Computed values

formula & case & theory & remark & relative energy with respect to the wurtzite phase [meV per formula unit] \\
\hline
(Ti, C)-codoped zb-Al$_{0.67}$Sc$_{0.33}$N (Ti on 2.08% of cation sites, C on 2.08% of anion sites) & 0 GPa, Al$_{31}$Sc$_{16}$TiCN$_{47}$ quasirandom supercell, single configuration & HSE06 on r2SCAN+rVV10 geometries & not checked against measurements & 110.6 \\
zb-AlN:Ca,Ge with Ca on 8.33% and Ge on 8.33% of cation sites & 0 GPa, Al$_{40}$Ca$_4$Ge$_4$N$_{48}$ quasirandom supercell, single configuration & LDA & not checked against measurements & 30.6 \\
zb-AlN:Zn,Si with Zn on 12.5% and Si on 12.5% of cation sites & 0 GPa, Al$_{36}$Zn$_6$Si$_6$N$_{48}$ quasirandom supercell, single configuration & r2SCAN+rVV10 & not checked against measurements & -12.8 \\
zinc-blende phase of AlN in which zinc substitution for 6.25% of the cations is compensated by vacancies on 2.08% of the nitrogen sublattice & 0 GPa, Al$_{45}$Zn$_3$N$_{47}$ quasirandom supercell, single configuration & HSE06 on r2SCAN+rVV10 geometries & not checked against measurements & 33.4 \\